Simulation summary

compound & symmetry & system & theory & remark & result \\
\hline
monoclinic TiCu$_2$Al & P2/m & - & PBEsol & - & near-Fermi-level density of states (DOS, window half-width ≈ 0.4 eV) 0.826 states/eV per atom \\
tetragonal MnIrPtGa & I$\bar{4}$m2 & Vac$_{\mathrm{Ga}}^{0}$, simulation box of 32 atoms & r2SCAN & - & near-Fermi-level density of states (DOS, window half-width ≈ 0.4 eV) 0.352 states/eV per atom; net spin magnetic moment per cell 0.030 μ_B; largest single-site spin moment (m$_{max}$) 3.969 μ_B \\
hexagonal V$_4$InC$_2$As & P$\bar{6}$m2 & Ti$_{\mathrm{V}}$ (site 2 of 2), site fraction 1/16 & PBEsol & - & substitutional energy -0.66 eV \\
hexagonal WP & P$\bar{6}$m2 & - & mBEEF & - & near-Fermi-level density of states (DOS, window half-width ≈ 0.4 eV) 0.377 states/eV per atom \\
tetragonal Ti$_5$Ni$_3$ & P4/mmm & Mn$_{\mathrm{Ti}}$ (14-fold site), site fraction 1/20 & optB86b-vdW & - & near-Fermi-level density of states (DOS, window half-width ≈ 0.4 eV) 1.096 states/eV per atom \\
V3Cr3Mn2 & Pmmm & Co substituting for Cr (next to 2 Cr and 6 V), 1 in 12 & r2SCAN & doubtful: the cells may be in different spin or electronic states, so their differences needn't come from the stated change & substitutional energy -3.71 eV \\
rhombohedral InGa$_4$PSb$_4$ & R3m & Ga$_{\mathrm{i}}^{0}$, vs. pure elements, 30 atoms/cell & r²SCAN+SOC & doubtful: it includes the strain energy of another functional's geometry & energy of formation 1.92 eV \\
tetragonal Ta$_5$W & P4/mmm & (110) facet, film thickness 9.2 Å & vdW-DF3-opt1 & doubtful & near-Fermi-level density of states (DOS, window half-width ≈ 0.2 eV) 1.026 states/eV per atom \\
RbCaBrI2 & P21/m & (010) surface, 4.6 Å film & r2SCAN & - & electron affinity 2.11 eV \\
trigonal InAlPSb & P3m1 & (11$\bar{2}$0) facet, film thickness 4.2 Å & PET-MAD-S 1.6 (machine-learned potential) & - & surface energy σ 0.49 J m⁻² \\
W2S3Te & P2/m & neutral Te-on-W antisite (next to 5 S and 1 Te), 24-atom cell & MGGAC & doubtful: the moment doesn't fit the electron count, so bands are partly filled on this k-mesh & net spin magnetic moment per cell 0.630 μ_B; largest single-site spin moment (m$_{max}$) 0.206 μ_B \\
NaScIn2Cl6 & R3 & Te substituting for Cl (next to 1 Na and 1 Sc), 1 in 18 & r2SCAN & doubtful & net spin magnetic moment per cell 0.333 μ_B; largest single-site spin moment (m$_{max}$) 0.103 μ_B \\
cubic CaInF$_6$ & Fm$\bar{3}$m & (001) facet, film thickness 17.2 Å & r2SCAN & - & mean NN distance 2.088 Å; vertical distance between the film's topmost and bottommost nuclei 17.16 Å; shortest interatomic distance d$_{min}$ 2.055 Å \\
rhombohedral La$_2$Pd$_6$Al & R$\bar{3}$m & (10$\bar{1}$1) facet, film thickness 9.6 Å & r2SCAN & - & mean NN distance 2.590 Å; vertical distance between the film's topmost and bottommost nuclei 7.523 Å; shortest interatomic distance d$_{min}$ 2.456 Å \\
monoclinic ZrNbB$_2$ & C2 & Ga$_{\mathrm{B}}$ (9-fold site), site fraction 1/14 & r2SCAN & - & unit-cell parameter a 3.447 Å; cell length b 9.203 Å; c-axis length 3.235 Å; average nearest-neighbor distance at the 2-coordinate dopant site 2.131 Å; volume change per atom 2.975 % \\
cubic MgFeIr$_2$ & Fm$\bar{3}$m & (110) facet, film thickness 4.3 Å & MVS & - & magnetic moment per atom 0.91 μ_B/atom \\
monoclinic BaMgAu$_2$Zn$_2$ & C2/m & - & PBEsol & - & near-Fermi-level density of states (DOS, window half-width ≈ 0.4 eV) 0.452 states/eV per atom \\
CaCu4Zn4 & I4/m & (101) surface, 11.4 Å film & HSE06 & - & electron work function 4.04 eV \\
monoclinic Ru$_2$GaB & P2$_1$/m & Si$_{\mathrm{Ga}}$, site fraction 1/8 & r2SCAN & - & unit-cell parameter a 2.955 Å; cell length b 5.928 Å; c-axis length 5.562 Å; average nearest-neighbor distance at the 9-coordinate dopant site 2.523 Å; volume change per atom -0.604 % \\
WSb2S & C2/m & (110) surface, 9.4 Å film & PET-OMat-S (machine-learned potential) & - & surface energy σ 0.79 J m⁻² \\
monoclinic Hf$_2$PdSi$_2$ & C2/m & (100) facet, film thickness 17.9 Å & HISS & doubtful: it includes the strain energy of another functional's geometry & surface energy σ 2.26 J m⁻² \\
cubic MgRhPdGa & F$\bar{4}$3m & Vac$_{\mathrm{Rh}}^{0}$, simulation box of 32 atoms & HSE06 & - & near-Fermi-level density of states (DOS, window half-width ≈ 0.4 eV) 0.298 states/eV per atom \\
Zr3MoRu2Si3 & Amm2 & - & PBEsol & - & calculated E$_g$ 0.00 eV \\
Y8As3Te4Se & R-3m & neutral Y interstitial, 32-atom cell, from the pure elements & MACE-MPA-0 (machine-learned potential) & - & energy of formation 4.45 eV \\